Calculated properties

* Ba$_{2}$GaTaO$_{6}$ (No. 225): DFT-r2SCAN (remark: doubtful) effective mass of electrons 1.24 mₑ
* GaAl$_{4}$P$_{2}$As$_{3}$ (No. 44): DFT (LDA) (remark: doubtful) effective mass of electrons 0.34 mₑ
* Y$_{3}$NO$_{3}$ (No. 166): r2SCAN+rVV10 effective mass of electrons 0.57 mₑ
* Na$_{4}$AlInI$_{6}$ (No. 12): DFT-r2SCAN (remark: doubtful) effective mass of electrons 0.33 mₑ
* PbSn$_{2}$ZnSeS$_{3}$ (No. 8): DFT-PBEsol effective mass of electrons 0.25 mₑ
* Cr$_{4}$Se$_{5}$S$_{3}$ (No. 8): rVV10+U effective mass of electrons 1.27 mₑ
* Au2CrInO4 (C2/m): DFT-r2SCAN (remark: not the ground state) effective mass of electrons 0.55 mₑ
* Sr$_{2}$SbI (No. 166): DFT (LDA) effective mass of electrons 0.33 mₑ
* Sr$_{6}$As$_{3}$P (No. 8): DFT-HSE06 (remark: doubtful: it relaxed to a cell whose proportions differ from the given one's by over 8%) effective mass of electrons 0.18 mₑ
* Li$_{2}$Sc$_{2}$STe$_{3}$ (No. 5): r2SCAN+D3(BJ)-ATM effective mass of electrons 1.12 mₑ
* MgAs$_{2}$ (No. 98): DFT-PBEsol effective mass of electrons 0.12 mₑ
* MgGa2O4 (Cmcm): DFT (LDA) effective mass of electrons 0.26 mₑ
* RbLiCdO$_{2}$ (No. 156): DFT-r2SCAN effective mass of electrons 0.32 mₑ
* Cu2Ga4As2SeS3 (C2): MVS effective mass of electrons 0.19 mₑ
* Ca2LaTaO6 (C2/m): r2SCAN+D3(BJ)-ATM effective mass of electrons 0.81 mₑ
* ScYAlN$_{3}$ (No. 164): r2SCAN+SOC effective mass of electrons 0.31 mₑ
* Ge$_{4}$S$_{2}$SeTe (No. 8): DFT-r2SCAN (remark: doubtful: it relaxed to a cell whose proportions differ from the given one's by over 8%) effective mass of electrons 0.23 mₑ
* Al2SSe2 (I41md): DFT-r2SCAN effective mass of electrons 0.41 mₑ
* KCdTlCl6 (P312): rev-vdW-DF2 effective mass of electrons 0.72 mₑ
* AsFCl2 (Cm, no. 8): rVV10 effective mass of electrons 0.92 mₑ
* NaAlP$_{2}$S$_{6}$ (No. 5): rVV10 effective mass of electrons 0.44 mₑ
* Mg3CdO4 (C2/m): DFT-r2SCAN effective mass of electrons 0.32 mₑ
* Rb2NaTeH (P4/mmm): DFT-r2SCAN effective mass of electrons 0.43 mₑ
* ordered Rb0.25K0.5Na0.25Cl (P2/m): TM effective mass of electrons 0.44 mₑ
* Zn2Al2O5 (Ima2): DFT-HSE06 effective mass of electrons 0.33 mₑ
* La$_{2}$GaSbTe$_{6}$ (No. 8): r2SCAN+D3(BJ)-ATM (remark: doubtful: the gap is so narrow that the bands may be inverted) effective mass of electrons 0.29 mₑ
* AuAlS2 (I-42d): DFT-PBEsol effective mass of electrons 0.14 mₑ
* Ga$_{2}$Te$_{5}$ (No. 12): r2SCAN+rVV10 effective mass of electrons 0.42 mₑ
* RbHg$_{2}$InSe$_{4}$ (No. 23): r2SCAN+rVV10 effective mass of electrons 0.26 mₑ
* ordered Mg0.25Zn0.75S0.25Te0.25Se0.5 (Pmm2): MGGAC effective mass of electrons 0.20 mₑ
* SiGe$_{3}$N$_{4}$O$_{2}$ (No. 1): BLYP effective mass of electrons 0.39 mₑ
* Na$_{3}$Au$_{3}$H$_{4}$F$_{2}$ (No. 8): DFT-PBEsol effective mass of electrons 0.39 mₑ